crystal & symmetry & system & theory & remark & average DOS within approximately ±0.4 eV of the Fermi level [states/eV per atom] \\
\hline
Nb3Au & P4/mmm & Cu substituting for Au, 1 in 8 & HSEsol & - & 0.739 \\
A15 Cr3Pt & - & Sn replacing Pt, substituted fraction x = 1/8 & HSE06 & doubtful: the cells may differ in a second way, such as a distortion that only some of them made, so their differences needn't come from the stated change & 0.813 \\
Al4Zr2C5 & R-3m & F substituting for C (next to 3 Al and 3 Zr), 1 in 20 & HISS & - & 0.082 \\
Zr3TiSb2As2 & #156 & Hf replacing Zr (site 2 of 3), substituted fraction x = 1/12 & HSE06 & - & 0.267 \\